Computed values

Ba₂SrLaRu₂Ta₂O₁₂ (space group #134); r²SCAN; energy of formation: -2.80 eV/atom
La₃Ni₂RuAl₃ (space group #189); r²SCAN; energy of formation: -0.48 eV/atom
HfZrGe₂SbTe (space group #129); r²SCAN+rVV10; energy of formation: -0.73 eV/atom
SnSe₂ (space group #2); r²SCAN+rVV10; energy of formation: -0.37 eV/atom; vs experimental value: SnSe2 (P-3m1): formation enthalpy = -124.7 kJ/mol (298 K)
Ti₃Mo₃Te₂Se₅S₅ (space group #8); r²SCAN; energy of formation: -1.03 eV/atom
tetragonal Ru2Si3 (space group P-4c2); r²SCAN; energy of formation: -0.59 eV/atom
BaSrHf₂O₆ (space group #225); r²SCAN; energy of formation: -3.63 eV/atom
Ti₂Au₂BN (space group #164); r²SCAN; energy of formation: -1.01 eV/atom
Ca3SiO5 (space group Cm); r²SCAN; energy of formation: -3.26 eV/atom; vs experimental value: Ca3SiO5 (phase not stated): formation enthalpy = -2881 kJ/mol, or -3.318 eV/atom (298 K)
ZrMoN₂ (space group #62); r²SCAN; energy of formation: -1.28 eV/atom
TiSn2O6 (space group Pbcn); r²SCAN+rVV10; energy of formation: -2.41 eV/atom
HfPt₇Cu (space group #149); r²SCAN; energy of formation: -0.52 eV/atom
NiIr₃ (space group #139); r²SCAN; energy of formation: 0.01 eV/atom
Li₅BiMgSn₅O₁₆ (space group #20); r²SCAN; energy of formation: -1.93 eV/atom
NdAg₇Mn₇InF₄₈ (space group #1); r²SCAN+U; energy of formation: -2.25 eV/atom
Mn₁₅Ge₅C₄ (space group #83); r²SCAN; energy of formation: -0.11 eV/atom
YMg₄Te₆ (space group #164); r²SCAN; energy of formation: -1.06 eV/atom
Ti₃(BO₃)₄ (space group #148); r²SCAN+rVV10; energy of formation: -2.85 eV/atom
In₈Ge₇O₂₄(CO₄) (space group #8), ISPIN = 1; r²SCAN; energy of formation: -1.76 eV/atom
AlB2-type NbB₂ (space group #191); r²SCAN; energy of formation: -0.76 eV/atom; vs experimental value: formation enthalpy = -60 kcal/mol (298 K)
Ba₄Au₂Sc₂HfO₈ (space group #12); r²SCAN; energy of formation: -3.03 eV/atom
La₅YSc₄Al₅SiO₂₃N (space group #5); HSE; energy of formation: -3.40 eV/atom
Pt₄Bi₃Sb₅ (space group #146); GGA-PBEsol; energy of formation: -0.39 eV/atom
Zn₃BeO₄ (space group #121); r²SCAN; energy of formation: -1.93 eV/atom
ScSeS (space group #12); r²SCAN; energy of formation: -1.64 eV/atom
CuPS (space group #62); r²SCAN; energy of formation: -0.30 eV/atom
NaNpO₄ (space group #12); r²SCAN; energy of formation: -2.54 eV/atom
YZr₅GeN₂Te (space group #59); r²SCAN; energy of formation: -1.24 eV/atom
Rb₂Cu₅Te₅ (space group #63); r²SCAN; energy of formation: -0.43 eV/atom
PdCu₄₇Ge₆ (space group #1); r²SCAN; energy of formation: 0.01 eV/atom
RbNaGe₂O₅ (space group #33); HSE; energy of formation: -1.80 eV/atom
CaScTiO₄F (space group #62); HSE; energy of formation: -3.49 eV/atom